Computed values

PBE predicts that ilmenite-type lithium niobate (R-3) has a calculated band gap of 3.9 eV. As measured, LiNbO3 (R3c) has a band gap of 4.0 eV (approximate value).